hafnium oxide in Pca2₁, substitutional Lu on the Hf site (LuHf), charge 0, spin 1/2, about C1 symmetry, nucleus: Lu with 7 O at 2.13 to 2.43 Å, part of the defect, 4.66 Å from the atom with the most spin by PBEsol on HSE06 geometries (remark: a lower, rearranged state exists; the defect's images may have set the spin's place; the electron may be partly the host's own) -> Voronoi spin population of the atom 0.017 electrons
O vacancy with added NH near the a-HfO₂/a-SiO₂ interface, a-SiO₂ side of interface 1, d = 5.5 Å by HSE06 (remark: one site in one model) -> total spin magnetic moment (q = +2) 0.00 μ_B